hexagonal Sr7H12Br2 (space group P-6, No. 174) by HSE06 => electronic permittivity 3.75, refractive index 1.94, birefringence 0.018, reflectance below the gap 0.102, electronic polarisability 40.0 Å³ per formula unit
triclinic Cd(H2PO3)2·H2O (space group P-1, No. 2) by r²SCAN and r²SCAN+rVV10 => electronic permittivity 2.59, ionic permittivity 3.42, refractive index 1.61, birefringence 0.070, reflectance below the gap 0.055, electronic polarisability 13.4 Å³ per formula unit